First-principles data

## diamond cubic Si (Fd-3m), Ge on Si's site next to Se on Si's site, charge +1, spin 1/2, about C3v symmetry, nucleus: Se with 3 Si at 2.49 to 2.51 Å and 1 Ge at 2.66 Å, part of the defect, 2.66 Å from the atom with the most spin
DD-PBE0 on HSE06 geometries results
remark: probably depends on the cell's size
Voronoi spin population of the atom: 0.033 electrons

## 4H-SiC, Mg_Si-B_Si, 4H polytype, charge +1, spin 1, on the quasi-cubic site of Si and the quasi-cubic site of Si, about C1 symmetry, nucleus: Si with 4 C at 1.85 to 1.88 Å, 1.85 Å from the atom with the most spin
DD-PBE0 on HSE06 geometries results
Voronoi spin population of the atom: 0.000 electrons

## monoclinic HfO2, Cu_i-Al_Hf, charge -1, spin 1/2, about C1 symmetry, nucleus: Hf with 7 O at 2.07 to 2.26 Å and 1 Cu at 2.71 Å, 2.71 Å from the atom with the most spin
r2SCAN on HSE06 geometries results
remark: this charge is never the stable one
Voronoi spin population of the atom: 0.110 electrons

## 2H-AlN, point defect Os_Al, charge 0, spin 1/2, about Cs symmetry, nucleus: Os with 4 N at 2.00 to 2.14 Å, part of the defect and with the most spin
DD-PBE0 on HSE06 geometries results
Voronoi spin population of the atom: 0.645 electrons

## rutile SnO2 (P42/mnm), Pd on Sn's site, charge -1, spin 1/2, about C2h symmetry, nucleus: Sn with 6 O at 2.00 to 2.08 Å, 3.19 Å from the atom with the most spin, mean of 2 alike
PBEsol on HSE06 geometries results
Voronoi spin population of the atom: 0.003 electrons

## hexagonal La2O3, point defect Zn_La, charge +1, spin 1, about Cs symmetry, nucleus: La with 7 O at 2.34 to 2.79 Å, 2.79 Å from the atom with the most spin, mean of 2 alike
hybrid DFT (HSE06) results
remark: a lower, rearranged state exists
Voronoi spin population of the atom: -0.005 electrons
site-projected net spin of p character (PAW sphere): -0.001 electrons
Nd↑ − Nd↓ in the atom's PAW sphere: -0.002 electrons

## MgO (Fm-3m), N_O-F_O, charge +1, spin 1/2, about C2 symmetry, nucleus: Mg with 4 O at 2.02 to 2.10 Å, 1 N at 2.10 Å and 1 F at 2.25 Å, 2.1 Å from the atom with the most spin, mean of 2 alike
PBEsol on HSE06 geometries results
Voronoi spin population of the atom: -0.001 electrons

## low quartz (SiO2), S_O-Ga_Si, charge +2, spin 1/2, about C1 symmetry, nucleus: S with 1 O at 1.58 Å and 1 Si at 2.35 Å, part of the defect and with the most spin
DD-PBE0 on HSE06 geometries results
Voronoi spin population of the atom: 0.743 electrons

## wurtzite GaN (P63mc), interstitial Pt, charge +1, spin 1/2, about C1 symmetry, nucleus: Ga with 4 N at 1.89 to 2.10 Å and 1 Pt at 2.45 Å, 2.45 Å from the atom with the most spin
hybrid DFT (HSE06) results
Voronoi spin population of the atom: 0.000 electrons
atomic s spin population ρs (PAW sphere): -0.005 electrons
site-projected net spin of p character (PAW sphere): -0.011 electrons
Nd↑ − Nd↓ in the atom's PAW sphere: 0.012 electrons

## corundum (Al2O3), La_Al-F_O, charge 0, spin 1/2, about C1 symmetry, nucleus: La with 9 O at 2.15 to 3.05 Å and 1 F at 2.22 Å, part of the defect, 3.09 Å from the atom with the most spin
PBEsol on HSE06 geometries results
remark: this charge is never the stable one
Voronoi spin population of the atom: 0.199 electrons

## diamond-cubic Ge (Fd-3m), F_i-V_Ge, at the measured lattice, charge -1, spin 1, about Cs symmetry, nucleus: Ge with 4 Ge at 2.45 to 2.53 Å, 4.39 Å from the atom with the most spin, mean of 2 alike
DD-PBE0 on HSE06 geometries results
remark: the ground state is unsure; probably depends on the cell's size
Voronoi spin population of the atom: 0.055 electrons

## HfZrO4 (Pc), Ti_Hf-Al_Zr, polar orthorhombic phase, Hf and Zr in alternate (001) planes, charge -2, spin 1/2, about C1 symmetry, nucleus: Hf with 7 O at 2.02 to 2.31 Å, 3.78 Å from the atom with the most spin
r2SCAN on HSE06 geometries results
Voronoi spin population of the atom: 0.003 electrons

## monoclinic Ga2O3, point defect Ti_Ga, charge 0, spin 1/2, on the Ga site with 6 O at a mean 2.00 Å, about Cs symmetry, nucleus: Ti with 6 O at 1.96 to 2.14 Å, part of the defect and with the most spin
hybrid DFT (HSE06) results
Voronoi spin population of the atom: 0.901 electrons
atomic s spin population ρs (PAW sphere): 0.007 electrons
site-projected net spin of p character (PAW sphere): 0.007 electrons
Nd↑ − Nd↓ in the atom's PAW sphere: 0.871 electrons

## HfSiO4 (I41/amd), V_O-La_Hf, charge +2, spin 1/2, about C1 symmetry, nucleus: Hf with 8 O at 2.04 to 2.29 Å, 2.1 Å from the atom with the most spin
DD-PBE0 on HSE06 geometries results
remark: the defect's images may have set the spin's place
Voronoi spin population of the atom: -0.013 electrons

## zinc-blende GaAs (F-43m), interstitial Ti, charge +2, spin 1, about C3v symmetry, nucleus: Ga with 4 As at 2.44 to 2.49 Å, 4.7 Å from the atom with the most spin, mean of 6 alike
PBEsol on HSE06 geometries results
Voronoi spin population of the atom: 0.006 electrons

## monoclinic ZrO2 (P21/c), point defect W_Zr, charge 0, spin 1, about C1 symmetry, nucleus: Zr with 7 O at 2.06 to 2.26 Å, 3.45 Å from the atom with the most spin
r2SCAN on HSE06 geometries results
Voronoi spin population of the atom: 0.008 electrons

## h-BN (P63/mmc), B on N's site next to a vacancy of N, at the measured lattice, charge 0, spin 1/2, about Cs symmetry, nucleus: B with 1 N at 1.49 Å and 1 B at 1.63 Å, 1.63 Å from the atom with the most spin
hybrid DFT (HSE06) results
Voronoi spin population of the atom: 0.227 electrons
atomic s spin population ρs (PAW sphere): 0.007 electrons
site-projected net spin of p character (PAW sphere): 0.092 electrons

## C-type Y2O3, Hf_Y-Ge_Y, charge -1, spin 1/2, on the Y site with 6 O at a mean 2.28 Å and the Y site with 6 O at a mean 2.28 Å, about C1 symmetry, nucleus: Y with 6 O at 2.20 to 2.35 Å, 3.42 Å from the atom with the most spin
hybrid DFT (HSE06) results
Voronoi spin population of the atom: 0.055 electrons
atomic s spin population ρs (PAW sphere): 0.002 electrons
site-projected net spin of p character (PAW sphere): 0.011 electrons
Nd↑ − Nd↓ in the atom's PAW sphere: 0.027 electrons
f-orbital spin population in the atom's PAW sphere: 0.002 electrons

## rutile GeO2, point defect Pd_Ge, charge -1, spin 1/2, about C2h symmetry, nucleus: Pd with 6 O at 1.97 to 2.08 Å, part of the defect and with the most spin
r2SCAN on HSE06 geometries results
Voronoi spin population of the atom: 0.655 electrons

## diamond (C), point defect Ni_C, charge -1, spin 3/2, about Td symmetry, nucleus: Ni with 4 C at 1.77 Å, part of the defect and with the most spin
DD-PBE0 on HSE06 geometries results
Voronoi spin population of the atom: 1.387 electrons

## bixbyite In2O3 (Ia-3), vanadium (V, which isn't a vacancy) on In's site, charge +1, spin 1/2, on the In site with 6 O at a mean 2.19 Å, about C2 symmetry, nucleus: V with 6 O at 1.88 to 2.19 Å, part of the defect and with the most spin
PBEsol on HSE06 geometries results
Voronoi spin population of the atom: 0.838 electrons

## β-Si3N4, point defect Ag_Si, charge +1, spin 2, about Cs symmetry, nucleus: Si with 4 N at 1.69 to 1.74 Å, 3.6 Å from the atom with the most spin, mean of 2 alike
PBEsol on HSE06 geometries results
remark: the ground state is unsure
Voronoi spin population of the atom: 0.012 electrons

## ZrSiO4 (I41/amd), Y_Zr-P_Si, charge +1, spin 1/2, about Cs symmetry, nucleus: O with 1 Si at 1.60 Å and 2 Zr at 2.15 to 2.30 Å, 2.67 Å from the atom with the most spin, mean of 2 alike
r2SCAN on HSE06 geometries results
Voronoi spin population of the atom: 0.061 electrons

## zinc-blende SiGe, point defect Ni_Si, an ordered alloy, charge +1, spin 1/2, about C3v symmetry, nucleus: Ge with 1 Ni at 2.31 Å and 3 Si at 2.41 Å, 2.31 Å from the atom with the most spin
PBEsol on HSE06 geometries results
remark: sensitive to the k-mesh
Voronoi spin population of the atom: 0.137 electrons